| crystal | space group | system | functional | specific surface energy [J m-2] |
|---|---|---|---|---|
| CoTe2 | Pnnm | (010) surface, 18.6 Å film | DFT (PBEsol) | 0.5 |